Computed values

According to ωB97M-V/C-PCM//B3LYP-D4, the aqueous cleavage of the Si-Si bond of Si(OH)-Si under the dimer of a nine-atom cage cut from Si(100) and capped with H (a cluster model of silicon) by HF (3 further explicit waters, etchant at 1 mol/L, associative path) (remark: this method missed its lab check; in ωB97M-V/SMD it lies below a neighboring minimum, so is no barrier from that side) has a relative Gibbs free energy of TS1 (Si-F bond forming and 2 H transfers, 25 °C, separated reactants set to zero) of 64.4 kJ mol⁻¹.
According to r2SCAN+rVV10//PBE0-D3(BJ), the gas-phase reaction Al(CH3CH(CH2)CH3)2Br → Al(CH3CH(CH2)CH3)2 + Br (remark: not checked against measurements) has a heat of reaction, ΔH, at 298 K of 442.2 kJ mol⁻¹.
According to detailed balance with unit sticking on r2SCAN+rVV10//rev-vdW-DF2, SiCl3CH3 adsorbed on Si-terminated IrSi(011) (axes b < a < c) (remark: the same calculation in rev-vdW-DF2 missed its lab check on binding energies) has a log10 k_des(200 °C) in s⁻¹ of 10.6, a log10 k_des(300 °C) in s⁻¹ of 11.4 and a log10 k_des(400 °C) in s⁻¹ of 12.0.
At the harmonic transition-state theory on RPBE//rev-vdW-DF2 level, the formation of adsorbed 1,3-cyclohexadiene and H* from cyclo[CH2CH2CH2CHCHCH]* on Ir(111) (chd: 1,3-cyclohexadiene) shows a decadic logarithm of the forward rate coefficient in s⁻¹ at 200 °C of 6.5, a decadic logarithm of the forward rate coefficient in s⁻¹ at 300 °C of 7.6, a decadic logarithm of the forward rate coefficient in s⁻¹ at 400 °C of 8.4 and a base-10 logarithm of the per-site reverse rate constant in s⁻¹ at 300 °C and unit coverages of 6.2.
According to PBEsol on r2SCAN geometries, In substituting for Ti at the I2 intrinsic stacking fault on (0001) in Ti (space group No. 194) (remark: not checked against measurements) has a ΔE_seg (site adjacent to the fault plane, nearest position, negative = segregation favored) of -0.360 eV.
According to DFT (r2SCAN), the tetragonal (P42/nmc) phase of ZrO2 doped with In on 6.25% of cation sites, with 1.56% of the O sites vacant for charge compensation (lattice-matched to the polar phase's (001) plane under 0% biaxial strain, own minimum-energy orientation, cation disorder from a single Zr30In2O63 SQS) (remark: not checked against measurements) has a shortest pseudocubic lattice parameter of 5.080 Å, a pseudocubic lattice parameter bpc, with apc ≤ bpc ≤ cpc of 5.097 Å and a longest pseudocubic lattice parameter of 5.285 Å.
At the RPBE ΔSCF on r2SCAN+rVV10 geometries level, an O atom (bonded to H and C, and to Ti of the surface; donating an H bond to O) of intact adsorbed hexafluoroacetylacetone (enol) on bare TiN(100) (coverage 0.86 per nm²) (remark: not checked against measurements; at best metastable, as a reacted form is lower) shows a core-level O 1s binding-energy shift (relative to O bonded to H and C in gaseous Hhfac, after adding the adsorbate-free surface's work function) of -4.25 eV.
According to r2SCAN+rVV10//rev-vdW-DF2, the reaction SiH3SiH* → SiH3* + SiH* on Si-terminated tetragonal WSi2(112) (remark: not checked against measurements) has a reaction energy relative to isolated adsorbed species, without coadsorbate interactions of -0.36 eV.
According to hybrid DFT (HSE06), monoclinic (P21/c) ZrO2 with B on 6.25% of the cation sites and compensating vacancies on 1.56% of the O sites (stress-free, one quasi-random Zr30B2O63 cell) (remark: not checked against measurements) has a calculated E_gap (counting any defect levels) of 5.33 eV.
At the ωB97M-V/C-PCM//B3LYP-D4 level, the breaking of the Si–H bond in SiF3-H by aqueous OH⁻ (extra explicit waters: 3, etchant: 1 M, mechanism: associative) (remark: this method missed its lab check; no saddle was found, so a constrained structure stands in for it) shows a ΔG at 25 °C from the separated reactants to the first transition state (Si–O bond formation with hydrogen transfer) of 36.7 kJ mol⁻¹.
At the r2SCAN-D4//ωB97X-D3(BJ) level, gaseous IO (name: iodine monoxide) (remark: not checked against measurements) shows an IE_v of 9.64 eV, an electron affinity at the fixed neutral geometry of 2.11 eV, an adiabatic electron affinity (EA_a) of 2.17 eV and a vertical detachment energy of the anion of 2.19 eV.
At the optB88-vdW//rev-vdW-DF2 level, breakdown of Rh(CO)3 already adsorbed on rhodium (111) into Rh(CO)2* and CO* (remark: this method puts whole depositions too far uphill) shows a reaction energy relative to isolated adsorbed species, without coadsorbate interactions of -0.15 eV.
According to RPBE-D3//r2SCAN+rVV10, Si2Cl6 adsorbed on a free monolayer of MoS2, with one top S in 16 missing (coverage 0.72 per nm², intact) (remark: not checked against measurements) has a ΔE_ads (negative means binding) of -0.60 eV.
According to hybrid DFT (HSE06), interstitial Ta in ZnTe (space group F-43m) has a shortest Ta–Zn bond length, q = +2 of 2.83 Å, a shortest Ta–Zn bond length, q = +1 of 2.65 Å and a shortest Ta–Zn bond length, q = 0 of 2.63 Å.
According to DFT-PBEsol, Ti lattice diffusion in bcc Mo (remark: the same calculation in r2SCAN missed its lab check) has a migration energy of the Ti–vacancy pair on Mo sites of 1.40 eV.
At the DD-r2SCAN level, the Ag_i defect in beta-Si3N4 (space group No. 176) (total magnetic moment 0 μB for q = -1 and 1 μB for q = -2) (remark: one charge is never the lowest (negative U); such values missed their lab check) shows a vertical photoionization energy for electron emission from charge state -2 of 2.53 eV and an Eem^vert (h⁺ capture, initial q = -2) of 4.42 eV.